Calculated properties

W2ZnMgO8 in P2 by rSCAN -> formation energy per atom -2.41 eV per atom
stannite-type ZnAg2GeS4 by LDA (remark: doubtful: it includes the strain energy of another functional's geometry) -> formation energy per atom -0.41 eV per atom; vs experiment: ZnAg2GeS4 (phase not stated): formation enthalpy = -449.2 kJ/mol (298.15 K, from equilibrium with GeS, GeS2 and ZnS, extrapolated from about 500 K, EMF of galvanic cells)
VZrBaSrO6 in F-43m by r²SCAN -> formation energy per atom -3.31 eV per atom
InScN2 in Cm by LAK -> formation energy per atom -1.00 eV per atom
Pt2AuSn4 in R-3m by r²SCAN -> formation energy per atom -0.42 eV per atom
Al5As2Sb3 in R-3m by BEEF-vdW (remark: doubtful: it includes the strain energy of another functional's geometry) -> formation energy per atom 0.00 eV per atom
CsRbSnI6 in P42/mmc by PET-OMat-S (machine-learned potential) -> formation energy per atom -1.03 eV per atom
MnCo2Ni in I-4m2 by PBEsol -> formation energy per atom 0.03 eV per atom
Bi3Sb2Se in Immm by SG4 -> formation energy per atom -0.06 eV per atom
CSe2 in Cmce by HSE06 (remark: doubtful: it includes the strain energy of another functional's geometry) -> formation energy per atom 0.72 eV per atom
HSbTe2 in C2/m by rev-vdW-DF2 -> formation energy per atom 0.07 eV per atom
PdIr3Sc4 in Cmmm by PBEsol -> formation energy per atom -0.99 eV per atom
Al6CuIr3 in P3m1 by r²SCAN -> formation energy per atom -0.77 eV per atom
Zr2I4BrCl in Pm by MS0 (remark: doubtful: it includes the strain energy of another functional's geometry) -> formation energy per atom -1.34 eV per atom
SnGe2Te3 in P21/m by MACE-MPA-0 (machine-learned potential) (remark: doubtful: it includes the strain energy of another functional's geometry) -> formation energy per atom -0.11 eV per atom
AlGaBSb3 in Cm, P1 ordered phase, 57% dissimilar pairs by r2SCAN+D3(BJ)-ATM+SOC (remark: doubtful: it includes the strain energy of another functional's geometry) -> formation energy per atom 0.08 eV per atom